Simulation summary

With r²SCAN, we obtain for an O atom (bonded to 3 Ga at 1.87 to 2.05 Å) in amorphous form of InGaZnO4 (pristine structure from quench run 3) (remark: such values missed their lab check; a learned potential made the glass) a quadrupole coupling C_Q of ¹⁷O of 4.71 MHz and a field-gradient asymmetry η of 0.49.